DFT results

ThRhAs (space group No. 215) was studied in PBEsol, where its R(589 nm) equals 52.48 %, its index of refraction at 589 nm equals 3.185, its k (589 nm) equals 3.049, its index of refraction at 193 nm equals 1.267 and its k (193 nm) equals 2.260.